Computed values

crystal & space group & system & method & work function φ [eV] \\
\hline
VTaP2 & No. 44 & (100) facet, 9.6 Å slab & DFT-PBEsol & 4.8 \\